crystal; symmetry; system; theory; ΔEf [eV per atom]
Zr3MoN4; Pm-3m; -; r2SCAN; -1.50
Y4Pd15Bi; P4/mmm; -; r2SCAN; -0.76
Ga2Se5; C2; -; r2SCAN; -0.47
Cd4ZnSe5; Cmc21; -; HSE06+D3; -0.71
CdGa4P4S; R3m; -; r2SCAN; -0.56
Ruddlesden-Popper Ba2PbO4; -; -; r2SCAN+rVV10; -2.29
Sb2Se2S; R-3m; -; r2SCAN+rVV10; -0.28
Ba3MoO6; P21/c; -; r2SCAN; -2.80
Sc8As4Se3; C2/m; -; r2SCAN; -1.58
ZnSiBi2; I-42d; -; HSE06+D3; 0.25
Sc3InS6; R3; -; r2SCAN+rVV10; -1.81
Ti6Al2N; I4/mmm; -; r2SCAN; -0.69
Cu2CdSiTe2Se2; Fmm2; -; r2SCAN; -0.34
Li2SrSiO4; I-42m; -; r2SCAN; -2.89
RuTaO4; I41md; -; r2SCAN; -2.22
Cd2Zn; P42/mnm; spin polarization neglected; r2SCAN; 0.21
Cu5O2(PO4)2; P-1; -; r2SCAN+U; -1.54
CaFeO(AsO4); P212121; -; HSE06; -1.98
half-Heusler YPdSb; -; -; r2SCAN+rVV10; -1.24
Ta3Se2; I4/mmm; -; r2SCAN+rVV10; -0.59
GaTeCl; Pnnm; -; optB86b-vdW; -0.78
W2Si; Fddd; -; PBEsol; -0.21
BaCd2Cl6; P-31m; -; r2SCAN; -1.88
LiCdSb; F-43m; -; r2SCAN; -0.48